Simulation summary

gas-phase dissociative electron attachment e⁻ + ScCl3(PMe3) → ScCl2(PMe3)⁻ + Cl | PBE0-D3(BJ)//ωB97X-D3(BJ) (remark: not checked against measurements) | thermochemical threshold energy at 0 K: 4.83 eV
gas-phase dissociative ionization e⁻ + SbH2(OtBu) → SbH2 + OtBu⁺ (rearranged) + 2 e⁻ | ωB97M-V//ωB97X-D3(BJ) (remark: not checked against measurements) | thermochemical threshold energy at 0 K: 8.52 eV